Task: estimate the PBEsol+DMFT at 600 K with a fixed double counting, paramagnetic result for vanadium digermanide (VGe₂) [P6₂22] (double counting: fixed, bands: pbesol, kelvin: 600).
Answer: DMFT spectral gap in the paramagnetic state 0.0 eV, DMFT mass renormalization 1.30, DMFT electronic specific heat coefficient per formula unit 8.6 mJ/(mol K²), maximum persistent local magnetic moment along one axis in the paramagnetic state (DMFT) 0.30 μ_B and maximum instantaneous local moment along a single axis (DMFT) 1.92 μ_B

Q: What does PBEsol+DMFT at 600 K with a fixed double counting, paramagnetic give for HfTiN [Cmmm]?
A: The DMFT spectral gap in the paramagnetic state is 0.0 eV, the DMFT mass renormalization is 1.10, the DMFT electronic specific heat coefficient per formula unit is 3.7 mJ/(mol K²), the maximum instantaneous local moment along a single axis (DMFT) is 1.56 μ_B and the maximum persistent local magnetic moment along one axis in the paramagnetic state (DMFT) is 0.08 μ_B.

Task: estimate the r2SCAN+DMFT at 600 K with no U on the anions and a fixed double counting, paramagnetic result for Co₃MoN₄ [P4̄3m] (double counting: fixed, bands: r2scan, kelvin: 600).
Answer: DMFT spectral gap in the paramagnetic state 0.0 eV, maximum persistent local magnetic moment along one axis in the paramagnetic state (DMFT) 0.49 μ_B and maximum instantaneous local moment along a single axis (DMFT) 1.70 μ_B

Task: estimate the PBEsol+DMFT at 600 K, paramagnetic result for KSr₂RuNb₂O₉ [P2/m] (double counting: following, bands: pbesol, kelvin: 600).
Answer: DMFT spectral gap in the paramagnetic state 0.0 eV, maximum persistent local magnetic moment along one axis in the paramagnetic state (DMFT) 0.48 μ_B and maximum instantaneous local moment along a single axis (DMFT) 1.38 μ_B

Q: What does r2SCAN+DMFT at 600 K with a fixed double counting, paramagnetic give for W₇Cr [Im3̄m] (double counting: fixed, bands: r2scan, kelvin: 600)?
A: The DMFT spectral gap in the paramagnetic state is 0.0 eV, the DMFT mass renormalization is 1.07, the DMFT electronic specific heat coefficient per formula unit is 9.8 mJ/(mol K²), the maximum persistent local magnetic moment along one axis in the paramagnetic state (DMFT) is 0.16 μ_B and the maximum instantaneous local moment along a single axis (DMFT) is 1.81 μ_B.

Task: estimate the r2SCAN+DMFT at 600 K with a fixed double counting, paramagnetic result for Ti₃Fe₃N [Fd3̄m] (double counting: fixed, bands: r2scan, kelvin: 600).
Answer: DMFT spectral gap in the paramagnetic state 0.0 eV, maximum persistent local magnetic moment along one axis in the paramagnetic state (DMFT) 0.75 μ_B and maximum instantaneous local moment along a single axis (DMFT) 1.92 μ_B

Q: What does PBEsol+DMFT at 600 K with J = 0.4 eV, paramagnetic give for CrTh₂N₃ [Immm] (j: 0.4, double counting: following, bands: pbesol, kelvin: 600)?
A: The DMFT spectral gap in the paramagnetic state is 0.0 eV, the DMFT mass renormalization is 2.35, the DMFT electronic specific heat coefficient per formula unit is 24.8 mJ/(mol K²), the maximum persistent local magnetic moment along one axis in the paramagnetic state (DMFT) is 1.25 μ_B and the maximum instantaneous local moment along a single axis (DMFT) is 2.13 μ_B.

Q: What does PBEsol+DMFT at 600 K with a fixed double counting, paramagnetic give for L12 Mn3Sb [Pm-3m] (double counting: fixed, kelvin: 600)?
A: The DMFT spectral gap in the paramagnetic state is 0.0 eV, the maximum persistent local magnetic moment along one axis in the paramagnetic state (DMFT) is 3.40 μ_B and the maximum instantaneous local moment along a single axis (DMFT) is 3.59 μ_B.

Q: What does r2SCAN+DMFT at 600 K with a fixed double counting, paramagnetic give for KSr₅Ti₄TaVN₁₂ [P4mm] (double counting: fixed, bands: r2scan, kelvin: 600)?
A: The DMFT spectral gap in the paramagnetic state is 0.0 eV, the maximum persistent local magnetic moment along one axis in the paramagnetic state (DMFT) is 0.52 μ_B and the maximum instantaneous local moment along a single axis (DMFT) is 1.66 μ_B.

Q: What does r2SCAN+DMFT at 600 K with a fixed double counting, paramagnetic give for Fe₂PdAs₂ [I4/mmm] (double counting: fixed, bands: r2scan, kelvin: 600)?
A: The DMFT spectral gap in the paramagnetic state is 0.0 eV, the maximum persistent local magnetic moment along one axis in the paramagnetic state (DMFT) is 1.08 μ_B and the maximum instantaneous local moment along a single axis (DMFT) is 2.00 μ_B.

Q: What does PBEsol+DMFT at 600 K with a fixed double counting, paramagnetic give for NiPd₅In₂ [I4mm]?
A: The DMFT spectral gap in the paramagnetic state is 0.0 eV, the DMFT mass renormalization is 2.10, the DMFT electronic specific heat coefficient per formula unit is 8.8 mJ/(mol K²), the maximum instantaneous local moment along a single axis (DMFT) is 1.04 μ_B and the maximum persistent local magnetic moment along one axis in the paramagnetic state (DMFT) is 0.50 μ_B.

Q: What does PBEsol+DMFT at 600 K with a fixed double counting, paramagnetic give for MnFe₃B₃ [Pnma] (double counting: fixed, bands: pbesol, kelvin: 600)?
A: The DMFT spectral gap in the paramagnetic state is 0.0 eV, the long-time local moment from DMFT is 2.02 μ_B and the instantaneous local moment (DFT+DMFT) is 2.66 μ_B.

Q: What does r2SCAN+DMFT at 600 K with a fixed double counting, paramagnetic give for V₃MnNi₈ [Fmmm] (double counting: fixed, bands: r2scan, kelvin: 600)?
A: The DMFT spectral gap in the paramagnetic state is 0.0 eV, the long-time local moment from DMFT is 1.53 μ_B and the instantaneous local moment (DFT+DMFT) is 2.52 μ_B.

Q: What does PBEsol+DMFT at 600 K with a fixed double counting, paramagnetic give for Ti₅Co₅Sn₂C₃ [I4/mmm] (double counting: fixed, bands: pbesol, kelvin: 600)?
A: The DMFT spectral gap in the paramagnetic state is 0.0 eV, the DMFT mass renormalization is 1.91, the DMFT electronic specific heat coefficient per formula unit is 78.7 mJ/(mol K²), the maximum persistent local magnetic moment along one axis in the paramagnetic state (DMFT) is 0.62 μ_B and the maximum instantaneous local moment along a single axis (DMFT) is 1.60 μ_B.

Q: What does PBEsol+DMFT at 1200 K, paramagnetic give for Na₅RuO₄ [C2/m] (double counting: following, bands: pbesol, kelvin: 1200)?
A: The DMFT spectral gap in the paramagnetic state is 1.2 eV, the maximum persistent local magnetic moment along one axis in the paramagnetic state (DMFT) is 2.63 μ_B and the maximum instantaneous local moment along a single axis (DMFT) is 2.83 μ_B.

Task: estimate the PBEsol+DMFT at 600 K with a fixed double counting, paramagnetic result for A15 V₃Ni.
Answer: DMFT spectral gap in the paramagnetic state 0.0 eV, DMFT mass renormalization 1.34, DMFT electronic specific heat coefficient per formula unit 18.0 mJ/(mol K²), maximum instantaneous local moment along a single axis (DMFT) 1.90 μ_B and maximum persistent local magnetic moment along one axis in the paramagnetic state (DMFT) 0.27 μ_B
Experimentally, it has a band gap of 0 eV (A15, a metal, no gap).